| Formula | System | Method | Remark | Result |
|---|---|---|---|---|
| m-ZrO2(-111) fluorinated to 18.0 F per nm² | ligand transfer F* + AlCl(CH3)2 → CH3* + AlFCl(CH3), which hands CH3 to a top Zr atom (originally bonded to 5 F and 3 O; already with 2 CH3 in place of as many F), surface area of 1.33 nm² per cell | RPBE//r2SCAN+rVV10 | not checked against measurements; a surface atom is also pulled from its site; the starting surface has a lower form; the surface is metastable, as it has a lower form | energy change of reaction, separated reactants to products after desorption 0.00 eV; reaction energy to the adsorbed products, referenced to the separated reactants, excluding desorption -0.64 eV; energy change on desorption of the gaseous product 0.64 eV |
| initially bare α-quartz SiO2(0001), closed by siloxane bridges, after replacing 3.5 O per nm² by S | surface area of 1.44 nm² per cell | HSE06//r2SCAN+rVV10 | - | valence band edge of the top half of the slab, referenced to the vacuum level -7.63 eV; E_LUMO − E_vac for the upper half of the slab -2.06 eV |